Calculations on the complex formed by an arsenic substitutional on nitrogen and an interstitial fluorine atom in hexagonal gallium mononitride (charge 0, spin 1/2, about Cs symmetry, nucleus: Ga with 3 N at 1.90 to 1.92 Å and 1 As at 2.31 Å, 2.31 Å from the atom with the most spin) with HSE06 (remark: this charge is never the stable one; the isotropic part lacks core polarization) yield a principal value of A(⁶⁹Ga) closest to zero of 24.0 MHz, a middle principal value of A(⁶⁹Ga) by magnitude of 24.0 MHz and a largest-magnitude principal value of the ⁶⁹Ga hyperfine tensor of 190 MHz.